When substitutional silver on the silicon site in zinc-blende SiGe (an ordered alloy, net spin 2 μB at charge +1 and 1 μB at charge 0) is calculated with DD-r2SCAN (remark: the spin is unsure; such values missed their lab check), the vertical emission energy for radiative capture of an electron by the defect in charge state +1 is 0.90 eV, the optical ionization energy (vertical) for electron detrapping from charge 0 is 0.98 eV, the vertical emission energy for radiative hole capture at charge state 0 is 0.12 eV and the optical ionization energy (vertical) for hole detrapping from charge +1 is 0.19 eV.
We ran DD-r2SCAN on a defect pair of antisite silicon on the carbon sublattice and substitutional magnesium on the silicon site in 4H-SiC (on the quasi-cubic site of C and the quasi-cubic site of Si, net spin 2 μB at charge +2 and 1 μB at charge +1, in a metastable form at charge +1) (remark: one charge is never the lowest (negative U); it has rearranged away from the named sites; such values missed their lab check) and found that its vertical emission energy for radiative capture of an electron by the defect in charge state +2 is 0.95 eV, its optical ionization energy (vertical) for electron detrapping from charge +1 is 1.69 eV, its vertical emission energy for radiative hole capture at charge state +1 is 1.81 eV and its optical ionization energy (vertical) for hole detrapping from charge +2 is 2.56 eV.
When a defect pair of substitutional calcium on the gallium site and substitutional boron on the gallium site in wurtzite GaN (net spin 1 μB at charge 0 and 0 μB at charge -1) is calculated with HISS (remark: such values missed their lab check), the vertical emission energy for radiative capture of an electron by the defect in charge state 0 is 1.70 eV, the optical ionization energy (vertical) for electron detrapping from charge -1 is 3.34 eV, the vertical emission energy for radiative hole capture at charge state -1 is 0.72 eV and the optical ionization energy (vertical) for hole detrapping from charge 0 is 2.36 eV.
When a defect pair of a lattice vacancy and a substitutional tin impurity in cubic diamond (C) (net spin 1 μB at charge -1 and 0 μB at charge -2) is calculated with DD-r2SCAN (remark: such values missed their lab check), the vertical emission energy for radiative capture of an electron by the defect in charge state -1 is 2.35 eV, the optical ionization energy (vertical) for electron detrapping from charge -2 is 2.43 eV, the vertical emission energy for radiative hole capture at charge state -2 is 3.15 eV and the optical ionization energy (vertical) for hole detrapping from charge -1 is 3.24 eV.
When a defect pair of nitrogen in an interstitial position and substitutional titanium on the hafnium site in monoclinic HfO2 (net spin 0 μB at charge +3 and 1 μB at charge +2, in a metastable form at charge +2) is calculated with DFT-HSE06 (remark: it has rearranged away from the named sites; such energies were too low in their lab check), the vertical emission energy for radiative capture of an electron by the defect in charge state +3 is 1.44 eV and the optical ionization energy (vertical) for electron detrapping from charge +2 is 3.58 eV.
When Sr on Al's site in wurtzite AlN [P63mc] (net spin 3 μB at charge +2 and 2 μB at charge +1, in a metastable form at charge +1) is calculated with DFT-r2SCAN (remark: the spin is unsure; one charge would lose its carrier to a band; such energies were too low in their lab check), the vertical emission energy for radiative capture of an electron by the defect in charge state +2 is 4.70 eV and the optical ionization energy (vertical) for hole detrapping from charge +2 is 0.21 eV.
When B on Si's site next to Si on N's site in beta-Si3N4 [P63/m] (on the N site with 3 Si neighbours at a mean 1.73 Å, net spin 0 μB at charge +2 and 1 μB at charge +1) is calculated with DD-r2SCAN (remark: such values missed their lab check), the vertical emission energy for radiative capture of an electron by the defect in charge state +2 is 3.28 eV, the optical ionization energy (vertical) for electron detrapping from charge +1 is 6.26 eV, the vertical emission energy for radiative hole capture at charge state +1 is 0.69 eV and the optical ionization energy (vertical) for hole detrapping from charge +2 is 3.67 eV.
When a defect pair of hydrogen in an interstitial position and substitutional sulfur on the oxygen site in β-Ga2O3 (on the O site with 3 Ga neighbours at a mean 1.91 Å, net spin 1 μB at charge +2 and 0 μB at charge +1) is calculated with DFT-HSE06 (remark: one charge is never the lowest (negative U); the pair isn't bound at some charges; such energies were too low in their lab check), the vertical emission energy for radiative capture of an electron by the defect in charge state +2 is 2.26 eV.
When substitutional vanadium on the lanthanum site in A-La2O3 (net spin 1 μB at charge +1 and 2 μB at charge 0) is calculated with HISS (remark: the host also self-traps holes; such values missed their lab check), the vertical emission energy for radiative hole capture at charge state 0 is 1.62 eV and the optical ionization energy (vertical) for hole detrapping from charge +1 is 4.72 eV.
We ran HISS on substitutional antimony on the hafnium site in hafnium zirconium oxide (HfZrO4) [Pc] (net spin 1 μB at charge -2 and 0 μB at charge -3, in a metastable form at charge -3) (remark: one charge is never the lowest (negative U); the same atoms are lower as another defect; the host also self-traps holes; such values missed their lab check) and found that its vertical emission energy for radiative hole capture at charge state -3 is 4.34 eV.
When Te on Si's site next to interstitial C in diamond cubic Si [Fd-3m] (net spin 1 μB at charge +1 and 0 μB at charge 0) is calculated with DD-r2SCAN (remark: such values missed their lab check), the vertical emission energy for radiative capture of an electron by the defect in charge state +1 is 0.46 eV, the optical ionization energy (vertical) for electron detrapping from charge 0 is 0.65 eV, the vertical emission energy for radiative hole capture at charge state 0 is 0.50 eV and the optical ionization energy (vertical) for hole detrapping from charge +1 is 0.69 eV.
When substitutional magnesium on the indium site in bixbyite In2O3 [Ia-3] (on the In site with 6 O neighbours at a mean 2.19 Å, net spin 1 μB at charge 0 and 0 μB at charge -1, in a metastable form at charge -1) is calculated with DFT-r2SCAN (remark: the same atoms are lower as another defect; such energies were too low in their lab check), the vertical emission energy for radiative capture of an electron by the defect in charge state 0 is 0.52 eV.
We ran DFT-HSE06 on hydrogen in an interstitial position in zinc-blende ZnS [F-43m] (net spin 1 μB at charge 0 and 0 μB at charge -1) (remark: one charge is never the lowest (negative U); such energies were too low in their lab check) and found that its vertical emission energy for radiative capture of an electron by the defect in charge state 0 is 0.73 eV, its optical ionization energy (vertical) for electron detrapping from charge -1 is 2.59 eV, its vertical emission energy for radiative hole capture at charge state -1 is 0.78 eV and its optical ionization energy (vertical) for hole detrapping from charge 0 is 2.65 eV.
When substitutional tantalum on the aluminum site in α-Al2O3 (net spin 2 μB at charge 0 and 3 μB at charge -1) is calculated with DFT-HSE06 (remark: such energies were too low in their lab check), the vertical emission energy for radiative capture of an electron by the defect in charge state 0 is 0.27 eV, the optical ionization energy (vertical) for electron detrapping from charge -1 is 2.47 eV, the vertical emission energy for radiative hole capture at charge state -1 is 5.65 eV and the optical ionization energy (vertical) for hole detrapping from charge 0 is 7.85 eV.
When Sb on Y's site in cubic Y2O3 [Ia-3] (on the Y site with 6 O neighbours at a mean 2.28 Å, net spin 1 μB at charge +1 and 0 μB at charge 0) is calculated with HISS (remark: one charge is never the lowest (negative U); the host also self-traps holes; such values missed their lab check), the vertical emission energy for radiative hole capture at charge state 0 is 1.68 eV and the optical ionization energy (vertical) for hole detrapping from charge +1 is 4.80 eV.
When substitutional palladium on the titanium site in rutile TiO2 [P42/mnm] (net spin 1 μB at charge +1 and 0 μB at charge 0) is calculated with HISS (remark: the same atoms are lower as another defect; depends on the cell's size; such values missed their lab check), the vertical emission energy for radiative capture of an electron by the defect in charge state +1 is 2.19 eV.
When Rh on Ga's site in zinc-blende GaP [F-43m] (net spin 2 μB at charge 0 and 3 μB at charge -1, in a metastable form at charge 0) is calculated with DD-r2SCAN (remark: such values missed their lab check), the vertical emission energy for radiative capture of an electron by the defect in charge state 0 is 1.23 eV, the optical ionization energy (vertical) for electron detrapping from charge -1 is 1.57 eV, the vertical emission energy for radiative hole capture at charge state -1 is 0.78 eV and the optical ionization energy (vertical) for hole detrapping from charge 0 is 1.13 eV.
When S on O's site next to Zr on Si's site in α-quartz SiO2 [P3221] (net spin 1 μB at charge +1 and 0 μB at charge 0) is calculated with DFT-HSE06 (remark: it has rearranged away from the named sites; such energies were too low in their lab check), the vertical emission energy for radiative capture of an electron by the defect in charge state +1 is 4.08 eV, the optical ionization energy (vertical) for electron detrapping from charge 0 is 7.09 eV, the vertical emission energy for radiative hole capture at charge state 0 is 0.74 eV and the optical ionization energy (vertical) for hole detrapping from charge +1 is 3.74 eV.
We ran DD-r2SCAN on a defect pair of a zinc-site vacancy and substitutional aluminum on the gallium site in indium gallium zinc oxide (InGaZnO4) [P2/m] (with its cations ordered, net spin 0 μB at charge 0 and 1 μB at charge -1, in a metastable form at charge 0) (remark: one charge is never the lowest (negative U); may be a broken-symmetry spin state; such values missed their lab check) and found that its vertical emission energy for radiative capture of an electron by the defect in charge state 0 is 1.16 eV, its optical ionization energy (vertical) for electron detrapping from charge -1 is 3.64 eV, its vertical emission energy for radiative hole capture at charge state -1 is 0.44 eV and its optical ionization energy (vertical) for hole detrapping from charge 0 is 2.93 eV.
When substitutional carbon on the oxygen site in monoclinic ZrO2 (on the O site with 3 Zr neighbours at a mean 2.09 Å, net spin 2 μB at charge +2 and 1 μB at charge +1, in a metastable form at charge +1) is calculated with DD-r2SCAN (remark: one charge is never the lowest (negative U); the spin is unsure; such values missed their lab check), the vertical emission energy for radiative capture of an electron by the defect in charge state +2 is 1.52 eV and the optical ionization energy (vertical) for electron detrapping from charge +1 is 3.67 eV.